First-principles data

Task: estimate the HSE06 hybrid DFT result for a regular O atom (as a self-trapping site) near the interface of amorphous Al2O3 on amorphous InGaZn4O7 (3.0 Å from interface 1 in a-Al2O3, coordinated by 2 Al) (remark: one site in one model; the glass itself may hold the carrier; this method missed its lab check).
Answer: thermodynamic transition level ε(+1/0) relative to the valence band maximum of amorphous InGaZn4O7 0.10 eV, E_CBM(a-InGaZn4O7) − ε(+1/0) 2.37 eV, thermodynamic transition level ε(+1/0) relative to the valence band maximum of amorphous Al2O3 0.12 eV and E_CBM(a-Al2O3) − ε(+1/0) 5.32 eV